crystal & space group & method & result \\
\hline
tetragonal La2Rh3ZnSn4 & P-4m2, no. 115 & DFT (r2SCAN) & density of states at the Fermi energy including spin-orbit interaction 0.59 per eV per atom \\
Mg14MnFeO16 & Pmmm & r2SCAN+U & minimum magnesium–oxygen bond distance d_min 2.05 Å; minimum iron–oxygen bond distance d_min 2.06 Å; minimum manganese–oxygen bond distance d_min 2.12 Å \\
tetragonal Sn4AsTe3 & P4/mmm, no. 123 & r2SCAN+rVV10 & reflectance at a wavelength of 450 nm 73 %; reflectance at a wavelength of 550 nm 74 %; reflectance at a wavelength of 633 nm 77 %; reflectance at a wavelength of 650 nm 76 % \\
orthorhombic Tl3BrCl2 & Immm, no. 71 & r2SCAN+rVV10 shifted to the HSE06 gap & refractive index extrapolated to infinite wavelength 2.13; ε_∞ 4.55; real refractive index (589 nm) 2.24; double refraction at long wavelengths 0.004; Δn at 589 nm 0.006; ν_d 13 \\
trigonal Zn3MnS4 & P3m1, no. 156 & DFT (r2SCAN) & incompressibility 73 GPa \\
hexagonal Zr4Ti3 & P63/m, no. 176 & DFT (r2SCAN) & σ_abs/V for a small spherical nanoparticle in water at λ = 400–700 nm 12 μm²/μm³; σ_abs/V for a small spherical nanoparticle in water at λ = 700–1350 nm 3.8 μm²/μm³ \\
MnPd15Au4 & P4/mmm & DFT (r2SCAN) & electron occupation of the 3d subshell per manganese atom 5.4; occupied Mn 3d band centre relative to E_F -2.80 eV; electron occupation of the 4d subshell per palladium atom 9.3; occupied Pd 4d band centre relative to E_F -2.36 eV; electron occupation of the 5d subshell per gold atom 9.7; occupied Au 5d band centre relative to E_F -3.99 eV \\
cubic CdUF6 & Fm-3m, no. 225 & r2SCAN+U & conduction-band effective mass 5.20 m_0 \\